First-principles data

With transition-state theory on RPBE with r2SCAN+rVV10's prefactor, we obtain for a single Al atom adsorbed at an A-type, square-microfaceted step of Zn(0001) (remark: the same calculation in r2SCAN+rVV10 missed its lab check on barriers; the adatom is metastable, as it's lower once it enters or rearranges the surface; only a scale, as the barrier is under 3 kT) a single-path rate of adatom descent at the step via the hopping mechanism at 400 °C of 1.8e+11 s⁻¹.
With r²SCAN, we obtain for an In atom (bonded to 5 O; to 6 O without the defect; 2.64 Å from the defect) at an O vacancy (charge 0; the missing O was bonded to 2 In and 1 Ga; nearest metals Ga at 1.6 Å, In at 1.9 Å, In at 2.6 Å, Ga at 3.1 Å and In at 3.6 Å) in non-crystalline In-Ga oxide of metal composition In:Ga = 2:1 (remark: not checked against measurements; a learned potential made the glass; with the core hole its sign may differ) an In 1s binding energy shift without final-state effects, relative to the In average in the defect-free film of -0.01 eV and an initial-state In 1s core-level shift (CLS) from the same atom's binding energy in the pristine structure of 0.17 eV.
Calculations on an O atom (neighbours Ga at 1.87 Å (which has 5 O), Ga at 1.97 Å (4 O), In at 2.03 Å (6 O); 3.56 Å from the defect) at an O vacancy (charge 0; the missing O was bonded to 4 Ga; nearest metals Ga at 1.9 Å, Ga at 1.9 Å, Ga at 2.4 Å, Ga at 2.8 Å and Ga at 3.1 Å) in non-crystalline In-Ga oxide of metal composition In:Ga = 1:5 with HSE06 ΔSCF on r2SCAN geometries (remark: not checked against measurements; a learned potential made the glass; includes a lasting rearrangement of the glass) yield an O 1s core-level binding energy shift relative to the O average in the defect-free film of -0.82 eV.
Calculations on an H atom (neighbours Zn at 1.55 Å (which has 3 O), Zn at 1.83 Å (4 O), Zn at 2.13 Å (4 O); nearest O at 2.14 and 2.52 Å) at interstitial H (charge -1; as H on metal; nearest metals Zn at 1.5 Å, Zn at 1.8 Å, Zn at 2.1 Å, Zn at 2.7 Å and Zn at 3.1 Å) in amorphous In-Zn oxide (In:Zn = 1:3) with r²SCAN (remark: such values missed their lab check, which had only other elements; a learned potential made the glass; usually not the lowest form at this charge) yield a ²H quadrupolar coupling constant (C_Q) of 0.073 MHz and an EFG tensor asymmetry of 0.43.
Calculations on a F substitutional on Sb in cubic ordered AlSb0.125As0.875 (space group F-43m, #216) (an ordered alloy) with r²SCAN yield a Q_Bader(F), q = +2 of -0.98 e and a Q_Bader(F), q = 0 of -1.02 e.
With r2SCAN-D4/SMD//B3LYP-D4, we obtain for the Si-N cleavage reaction in silicon nitride wet etching by aqueous OH⁻ (model cluster Si(NH2)2F-NHSiH3) (6 further explicit waters, etchant at 1 mol/L, associative path) (remark: this method missed its lab check; in ωB97M-V/SMD it lies below a neighboring minimum, so is no barrier from that side) a Gibbs energy of the third activated complex (breaking of the Si-N bond and transfer of H) minus that of the separated reactants at 25 °C of 4.0 kJ mol⁻¹.
Calculations on interstitial Be in zinc-blende InP (space group F-43m) (in the lowest form on its migration path) with HSE06 (remark: a rival form or path lies close; the same calculation in r2SCAN missed its lab check) yield a lowest principal value of the defect elastic dipole, q = +2, Fermi energy at the valence-band maximum (expansion positive) of 3.3 eV, a middle eigenvalue of the elastic dipole tensor, charge state +2, E_F at the valence band maximum (positive for lattice expansion) of 3.3 eV and a largest elastic dipole eigenvalue at charge +2, Fermi energy at the valence-band maximum (positive if the lattice expands) of 8.1 eV.
Calculations on Al on Si's site next to interstitial H in alpha-quartz SiO2 (space group P3221) (net spin 0 μB at charge 0 and 1 μB at charge -1) with DD-r2SCAN (remark: one charge is never the lowest (negative U); from an extrapolated curve; such values missed their lab check) yield an energy released on relaxing charge state -1 from the equilibrium geometry of charge state 0 to its own of 4.02 eV.
With r2SCAN+rVV10, we obtain for ZrO2:V,N (antipolar Pbca, V = 6.25% of cations, N = 3.12% of anions) (stress-free, one quasi-random Zr30V2O62N2 cell) (remark: not checked against measurements) an E − E_Pca2_1 of -1.3 meV per formula unit.
Calculations on an O atom (neighbours Zn at 1.92 Å (which has 3 O), In at 2.08 Å (5 O), In at 2.15 Å (5 O), In at 2.57 Å (5 O); 2.55 Å from the defect) at an O vacancy holding one H (charge -1; as H on metal; the missing O was bonded to 4 In; nearest metals In at 1.7 Å, In at 1.8 Å, In at 2.2 Å, In at 2.4 Å and Zn at 3.2 Å) in In-Ga-Zn oxide (amorphous, 5:1:3 metal atomic ratio) with r2SCAN ΔSCF (remark: not checked against measurements; a learned potential made the glass; it may ionize in a larger cell; metals trap two of the electrons, and in HSE06 such forms are almost never as stable as charge +1; without the cell's charged background, about 0.2 eV higher per unit of positive charge) yield an O 1s core-level binding energy shift relative to the O average in the defect-free film of -0.67 eV.
With ωB97X-D3(BJ), we obtain for gaseous Al(hfac)Cl2 (hfac: hexafluoroacetylacetonate) a permanent dipole moment of 3.91 D.
With HSE06 on r2SCAN geometries, we obtain for an O atom (bonded to 2 In and 2 Ga; 2.99 Å from the defect) at interstitial H (charge +1; as a hydroxyl; nearest metals Ga at 2.5 Å, In at 2.7 Å, In at 2.7 Å, Ga at 2.8 Å and In at 3.1 Å) in non-crystalline In-Ga oxide of metal composition In:Ga = 1:1 (remark: such values missed their lab check; a learned potential made the glass; the sign means little, as η is near 1) a C_Q (e²qQ/h) of ¹⁷O of 2.66 MHz.